Compound	Symmetry	Functional	Spectral width of the hyperbolic regime [eV]	Interband ε2 averaged over 800–2500 nm
La2Pd5Cu5	Pmmm	r2SCAN meta-GGA	0.00	29